Calculated properties

HSE06 ΔSCF on r²SCAN+rVV10 geometries predicts that a surface Zn atom (bonded to 3 O, and to S of the adsorbate; 1.4 Å below the adsorbate-free surface's top heavy atom) beside reacted EtSH (split into C2H5S (on Zn) and H2O (with OH from the slab, with no bond to the surface)) on hydroxylated wurtzite ZnO(10-10), with 3.0 terminal OH, 3.0 bridging OH and 3.0 H2O per nm² (coverage 0.75 per nm²) (remark: its lab check passed, but had no case like this; its calibration, in a metal, may not carry over; other products may be lower) has a core-level Zn 2p3/2 binding energy (from the vacuum level of the adsorbate-free surface, calibrated to one measured line) of 1025.87 eV.